First-principles data

monoclinic ZrHf₂S₂Se₂Te₂ [C2] by vdW-DF-cx (remark: doubtful: it includes the strain energy of another functional's geometry) → energy of mixing from Hf3S2Se2Te2 and Zr3S2Se2Te2 in the C2 structure 0.479 meV/atom
HfZr2S2Se2Te2 [C2] by vdW-DF-cx (remark: doubtful: it includes the strain energy of another functional's geometry) → energy of mixing from Hf3S2Se2Te2 and Zr3S2Se2Te2 in the C2 structure 0.702 meV/atom